## Ti [Fm-3m, no. 225], at 2 GPa
GGA-PBEsol results
remark: doubtful: it includes the strain energy of another functional's geometry
enthalpy relative to the P6/mmm structure: 72.70 meV/atom